First-principles data

crystal	symmetry	case	method	lowest optical phonon at the zone centre (negative if imaginary) [cm⁻¹]
Ru4NiPt3P4	P-43m	-	SevenNet-0 (machine-learned potential)	64.43
RbLi2SbBr6	R-3	-1.6% biaxial strain in the (0001) plane	PET-MAD-S 1.6 (machine-learned potential)	38.16
Hf2ZrS6	Cm	-	GGA-PBEsol	57.08
Fe5Ge	P-3m1	-	PET-OMat-S (machine-learned potential)	146.1